{"formula": "rutile SnO2", "sg": "P42/mnm", "case": "Ga on Sn's site next to N on O's site, charge -1, spin 1/2, about C2v symmetry, nucleus: Sn with 6 O at 2.04 to 2.07 Å, 4.76 Å from the atom with the most spin", "xc": "PBEsol on HSE06 geometries", "spin density integrated over the atom's Voronoi cell [electrons]": -0.001}
{"formula": "H2* → 2 H* on Al-terminated Al3Ti(110) at 8.6 I nm⁻² precoverage", "case": "1.4 nm² cell", "xc": "rev-vdW-DF2", "remark": "the layer has a lower arrangement that the search missed; the surface itself rearranges; counts from the reactant's rearranged layer; the top may be too high, as its layer is in a higher form than the reactant's; the search may have missed a lower arrangement of the layer; may include a further rebuilding of the surface; a lower path may have been missed; DFT didn't follow the whole path", "H–H separation in the transition state of the bond undergoing scission [Å]": 0.94, "TS imaginary mode frequency with a frozen slab (absolute value) [cm^-1]": 602, "q_Bader(ads) at the TS [e]": -0.63, "zero-point vibrational energy correction to the forward reaction barrier [eV]": -0.01}
{"formula": "a-In-Ga-O (cation ratio In:Ga = 1:5)", "case": "Ga atom (bonded to 4 O at 1.86 to 1.92 Å), defect-free, quenched sample 8", "xc": "r2SCAN with semicore states", "remark": "such values missed their lab check; a learned potential made the glass", "NQCC C_Q for Ga-71 [MHz]": -12.2}
{"formula": "NbSi2", "sg": "P6_222", "case": "beryllium diffusion via vacancies, on Si's site, paired with a vacancy of Si", "xc": "RPBE on r2SCAN geometries", "remark": "the same calculation in r2SCAN missed its lab check", "Q at fixed vacancy concentration [eV]": 0.91}